Calculated properties

r2SCAN+rVV10 predicts that C$_{16}$H$_{14}$N$_{2}$O$_{2}$S [P$\bar{1}$, triclinic] has an electron mass (along a) of 5.5 m_e.
r2SCAN+rVV10 predicts that CsPbNbS$_{4}$ [P2$_{1}$/m, monoclinic] has an electron mass (along b) of 1.9 m_e, an electron mass (at 6° from a) of 2.0 m_e and an electron mass (at 6° from the normal to the ab plane) of 19 m_e.
r2SCAN gives CsKIrF6 [P312] an electron mass (in the ab plane) of 46 m_e and an electron mass (along c) of 27 m_e.
r2SCAN predicts that BaCu2F6 [P21/m] has an electron mass (along b) of 11 m_e.
r2SCAN gives Rb2NbF6 [P-3m1] an electron mass (in the ab plane) of 24 m_e.
r2SCAN predicts that CaMoN$_{2}$ [P6$_{3}$/mmc, hexagonal] has an electron mass (in the ab plane) of 0.36 m_e.
r2SCAN+rVV10 gives SrSnBr4 [P2/m] an electron mass (along b) of 0.32 m_e, an electron mass (at 3° from c) of 1.6 m_e and an electron mass (at 3° from the normal to the bc plane) of 12 m_e.
r2SCAN+rVV10 predicts that Rb2SmAcTe4 [P2/m] has an electron mass (along b) of 0.47 m_e, an electron mass (at 4° from a) of 0.50 m_e and an electron mass (at 4° from the normal to the ab plane) of 0.78 m_e.
r2SCAN+rVV10 gives HgRuBr2F4 [C2/m] an electron mass (along b) of 12 m_e.
r2SCAN gives Ba2TiSi2O8 [P4bm] an electron mass (in the ab plane) of 3.0 m_e.
r2SCAN predicts that Cd$_{2}$Pd$_{3}$O$_{8}$ [R$\bar{3}$m, rhombohedral] has an electron mass (in the ab plane) of 1.2 m_e and an electron mass (along c) of 1.4 m_e.
r2SCAN gives ScOsO$_{4}$ [P2$_{1}$/c, monoclinic] an electron mass (along b) of 1.4 m_e, an electron mass (at 2° from c) of 1.5 m_e and an electron mass (at 2° from the normal to the bc plane) of 12 m_e.
r2SCAN+rVV10 gives MnN$_{2}$S$_{2}$ [P$\bar{1}$, triclinic] an electron mass (along a) of 0.50 m_e and an electron mass (normal to the ac plane) of 4.8 m_e.
r2SCAN predicts that HoTaO4 [P2/c] has an electron mass (at 36° from c) of 1.3 m_e, an electron mass (at 36° from the normal to the bc plane) of 2.5 m_e and an electron mass (along b) of 2.7 m_e.
r2SCAN gives CsK3Cd2Pb2 [Pm] an electron mass (along b) of 0.27 m_e, an electron mass (at 16° from [10−1]) of 0.49 m_e and an electron mass (at 19° from [101]) of 1.6 m_e.
r2SCAN+rVV10 predicts that C$_{8}$H$_{2}$N$_{10}$O$_{9}$ [Fdd2, orthorhombic] has an electron mass (along c) of 3.7 m_e and an electron mass (along a) of 4.2 m_e.
r2SCAN+rVV10 gives C$_{5}$H$_{11}$N$_{3}$S [P2$_{1}$/c, monoclinic] an electron mass (at 11° from the normal to the ab plane) of 1.1 m_e, an electron mass (along b) of 3.1 m_e and an electron mass (at 11° from a) of 3.6 m_e.
r2SCAN+rVV10 gives K$_{4}$AgBr$_{6}$ [P4/mnc, tetragonal] an electron mass (in the ab plane) of 5.2 m_e and an electron mass (along c) of 0.24 m_e.
r2SCAN gives K$_{3}$BeF$_{5}$ [I4/mcm, tetragonal] an electron mass (in the ab plane) of 0.57 m_e and an electron mass (along c) of 0.55 m_e.
r2SCAN+U+rVV10 predicts that AgCrF6 [P-1] has an electron mass (at 12° from [10−1]) of 2.9 m_e, an electron mass (at 19° from [111]) of 7.2 m_e and an electron mass (at 7° from [1−11]) of 20 m_e.
r2SCAN+rVV10 predicts that PbBiO2F [P3m1] has an electron mass (in the ab plane) of 0.50 m_e and an electron mass (along c) of 0.35 m_e.
r2SCAN gives GdCuOS [P4/nmm, tetragonal] an electron mass (in the ab plane) of 0.34 m_e and an electron mass (along c) of 0.62 m_e.
r2SCAN predicts that LiNpSb$_{2}$O$_{8}$ [Cmmm, orthorhombic] has an electron mass (along c) of 0.80 m_e, an electron mass (along a) of 1.2 m_e and an electron mass (along b) of 5.8 m_e.
r2SCAN gives Ag$_{2}$HgO$_{4}$ [I4$_{1}$/a, tetragonal] an electron mass (in the ab plane) of 2.2 m_e and an electron mass (along c) of 4.6 m_e.